Au1 Fe2 Ni1 (P4/mmm) was studied in r2SCAN (remark: metallic, and in good metals electrons carry most of the heat), where its K/G equals 2.21, its longitudinal elastic wave velocity (vl) equals 4.96 km/s, its transverse wave speed cT equals 2.63 km/s, its mean sound velocity vm equals 2.94 km/s, its Debye temperature (ΘD) equals 372 K and its κph,min equals 1.0 W/(m·K). Cu3 Pd2 Sr1 (P6/mmm) was studied in r2SCAN (remark: metallic, and in good metals electrons carry most of the heat), where its K/G equals 2.32, its longitudinal elastic wave velocity (vl) equals 4.53 km/s, its transverse wave speed cT equals 2.37 km/s, its mean sound velocity vm equals 2.65 km/s, its Debye temperature (ΘD) equals 308 K and its κph,min equals 0.79 W/(m·K). Within r2SCAN, Nb2O(PO4)2 (Cmce) is found to have a K/G of 2.37, a longitudinal elastic wave velocity (vl) of 8.10 km/s, a transverse wave speed cT of 4.21 km/s, a mean sound velocity vm of 4.71 km/s, a Debye temperature (ΘD) of 602 K and a κph,min of 1.7 W/(m·K). Within r2SCAN, C3 Ga1 N1 Si3 (Pm) is found to have a K/G of 1.25, a longitudinal elastic wave velocity (vl) of 10.6 km/s, a transverse wave speed cT of 6.62 km/s, a mean sound velocity vm of 7.30 km/s, a Debye temperature (ΘD) of 991 K and a κph,min of 2.8 W/(m·K). Co3 Ir4 Rh2 (C2/m) was studied in r2SCAN (remark: metallic, and in good metals electrons carry most of the heat), where its K/G equals 1.90, its longitudinal elastic wave velocity (vl) equals 5.44 km/s, its transverse wave speed cT equals 3.03 km/s, its mean sound velocity vm equals 3.37 km/s, its Debye temperature (ΘD) equals 426 K and its κph,min equals 1.1 W/(m·K). Within r2SCAN, Sc5 Si6 (Cmmm) (remark: metallic, and in good metals electrons carry most of the heat) is found to have a K/G of 1.53, a longitudinal elastic wave velocity (vl) of 7.71 km/s, a transverse wave speed cT of 4.56 km/s, a mean sound velocity vm of 5.05 km/s, a Debye temperature (ΘD) of 576 K and a κph,min of 1.4 W/(m·K). Within r2SCAN, MoNiAs2 (P63/mmc) (remark: metallic, and in good metals electrons carry most of the heat) is found to have a K/G of 1.85, a longitudinal elastic wave velocity (vl) of 5.90 km/s, a transverse wave speed cT of 3.31 km/s, a mean sound velocity vm of 3.68 km/s, a Debye temperature (ΘD) of 443 K and a κph,min of 1.1 W/(m·K). Within r2SCAN, Fe2 S2 Tl1 (Cmcm) is found to have a K/G of 2.18, a longitudinal elastic wave velocity (vl) of 3.44 km/s, a transverse wave speed cT of 1.83 km/s, a mean sound velocity vm of 2.05 km/s, a Debye temperature (ΘD) of 226 K and a κph,min of 0.54 W/(m·K). Within r2SCAN+rVV10, Ni3 Pt1 Te8 (C2/m) (remark: metallic, and in good metals electrons carry most of the heat) is found to have a K/G of 1.87, a longitudinal elastic wave velocity (vl) of 3.38 km/s, a transverse wave speed cT of 1.89 km/s, a mean sound velocity vm of 2.10 km/s, a Debye temperature (ΘD) of 219 K and a κph,min of 0.49 W/(m·K). Within r2SCAN, La1 Sn1 Zr2 (Cmcm) (remark: metallic, and in good metals electrons carry most of the heat) is found to have a K/G of 1.90, a longitudinal elastic wave velocity (vl) of 4.17 km/s, a transverse wave speed cT of 2.32 km/s, a mean sound velocity vm of 2.58 km/s, a Debye temperature (ΘD) of 253 K and a κph,min of 0.53 W/(m·K). Co1 Mg2 Sn1 (P6_3/mmc) was studied in r2SCAN (remark: metallic, and in good metals electrons carry most of the heat), where its K/G equals 1.58, its longitudinal elastic wave velocity (vl) equals 5.06 km/s, its transverse wave speed cT equals 2.96 km/s, its mean sound velocity vm equals 3.29 km/s, its Debye temperature (ΘD) equals 372 K and its κph,min equals 0.88 W/(m·K). ordered SrIn1.5Ga0.5 (Cm) was studied in r2SCAN (remark: metallic, and in good metals electrons carry most of the heat), where its K/G equals 1.59, its longitudinal elastic wave velocity (vl) equals 3.60 km/s, its transverse wave speed cT equals 2.11 km/s, its mean sound velocity vm equals 2.34 km/s, its Debye temperature (ΘD) equals 228 K and its κph,min equals 0.47 W/(m·K). Within r2SCAN, Ca2Rh4GeSb3 (P-4m2) (remark: metallic, and in good metals electrons carry most of the heat) is found to have a K/G of 3.30, a longitudinal elastic wave velocity (vl) of 4.57 km/s, a transverse wave speed cT of 2.12 km/s, a mean sound velocity vm of 2.39 km/s, a Debye temperature (ΘD) of 261 K and a κph,min of 0.66 W/(m·K). Within r2SCAN, NiRhCuIn (F-43m) (remark: metallic, and in good metals electrons carry most of the heat) is found to have a K/G of 3.27, a longitudinal elastic wave velocity (vl) of 4.91 km/s, a transverse wave speed cT of 2.29 km/s, a mean sound velocity vm of 2.58 km/s, a Debye temperature (ΘD) of 319 K and a κph,min of 0.91 W/(m·K). Within r2SCAN+rVV10, Au3 Bi4 Pr3 (I-43d) is found to have a K/G of 1.96, a longitudinal elastic wave velocity (vl) of 3.38 km/s, a transverse wave speed cT of 1.86 km/s, a mean sound velocity vm of 2.08 km/s, a Debye temperature (ΘD) of 206 K and a κph,min of 0.44 W/(m·K). Ge3 Ni4 Rh1 Y2 (P-4m2) was studied in r2SCAN (remark: metallic, and in good metals electrons carry most of the heat), where its K/G equals 3.71, its longitudinal elastic wave velocity (vl) equals 5.00 km/s, its transverse wave speed cT equals 2.23 km/s, its mean sound velocity vm equals 2.51 km/s, its Debye temperature (ΘD) equals 299 K and its κph,min equals 0.84 W/(m·K).